Calculated properties

An O atom (bonded to 1 In, 1 Ga and 1 Zn at 1.79 to 2.03 Å) in In-Ga-Zn oxide (amorphous, 4:2:3 metal atomic ratio) (defect-free, quenched sample 4) was studied in LAK on r2SCAN geometries (remark: such values missed their lab check; a learned potential made the glass), where its C_Q (e²qQ/h) of ¹⁷O equals 3.23 MHz.

Within DFT (r2SCAN), an O atom (bonded to 2 In and 2 Zn; 2.46 Å from the defect) at interstitial H (charge -1; as H on metal; nearest metals Zn at 1.6 Å, In at 2.0 Å, Zn at 2.3 Å, Zn at 2.8 Å and In at 3.3 Å) in non-crystalline In-Zn oxide of metal composition In:Zn = 1:2 (remark: not checked against measurements; a learned potential made the glass; usually not the lowest form at this charge; without the cell's charged background, about 0.2 eV higher per unit of positive charge; with the core hole its sign may differ) is found to have an initial-state contribution to the O 1s binding energy shift from the average over O atoms in the defect-free film of -0.05 eV and a ΔE_B(O 1s, initial state) with respect to the same site in the defect-free cell of -0.29 eV.

a slab model of the orthorhombic Pca21 Hf₀.₅Zr₀.₅O₂ (101) surface (free-standing, 5 cation layers) (polar axis c, Hf and Zr in alternate planes, bare) was studied in r2SCAN+rVV10 (remark: the same calculation in HSE06 missed its lab check; it may have no barrier to the lower form; only metastable; the k-mesh can miss a band edge), where its bulk-based ionization potential (IP) of the positive polar face equals 6.24 eV and its bulk-referenced IP on the negative side of the polarization equals 7.27 eV.

The reaction Al* + 3 F* + 3 SiBr4(g) → AlBr3(g) + 3 SiFBr3(g) at the added Al atom (originally bonded to 5 F) on AlF₃/α-AlF₃(011̄2) with one AlF₃ unit added (1.92 nm² cell) was studied in ωB97M-V//r2SCAN+rVV10 (remark: r2SCAN+rVV10 missed its lab check on which materials etch), where its overall ΔE per removed atom equals 2.37 eV.

CN/Pt(111) (1.29 nm² cell) was studied in r2SCAN+rVV10//rev-vdW-DF2, where its adlayer energy of formation normalized per adsorbate, 10.9 adsorbates per nm², reference gases CH₄, NH₃ and H₂ equals 3.53 eV and its adlayer energy of formation normalized per adsorbate, 14.8 adsorbates per nm², reference gases CH₄, NH₃ and H₂ equals 3.99 eV.

The point defect Co_Si in diamond cubic Si (charge 0, spin 1/2, about C3v symmetry, nucleus: Co with 4 Si at 2.31 to 2.33 Å, part of the defect and with the most spin) was studied in PBEsol on HSE06 geometries (remark: not fully relaxed; another electronic state than HSE06's; may be spin-contaminated), where its integrated spin magnetization in the atom's Voronoi volume equals 0.529 electrons.

the gas-phase reaction Nb(N(CH3)2)5 → Nb(CH3NCH2)(N(CH3)2)3 + HN(CH3)2 was studied in PBE0-D3(BJ) (remark: not checked against measurements), where its 298 K enthalpy of reaction equals 68.2 kJ/mol and its ΔS at 298 K and 1 bar equals 204 J/(mol K).

Within PBEsol on r2SCAN geometries, Sc substituting for Mo at the (112) coherent twin boundary in Mo (Im3̄m) (remark: not checked against measurements) is found to have a segregation energy at the site closest to the fault plane (negative = bound) of 0.035 eV.